{"compound": "Co solute at the fcc Cu Σ7 (321)[1̄11] STGB", "system": "segregant areal density 1.05 nm^-2", "method": "DFT (PBEsol)", "remark": "the same calculation in r2SCAN missed its lab check; the solute's site lies off the boundary plane", "most negative segregation energy among the sites, from the most stable site in bulk Cu (negative = attractive) [eV]": 0.00}